Computed values

- LiAgAl$_2$Se$_4$ in I$\bar{4}$: LDA (remark: doubtful: it includes the strain energy of another functional's geometry) formation enthalpy -0.8 eV per atom
- SnSiGe2C in Cm: PBEsol formation enthalpy 0.5 eV per atom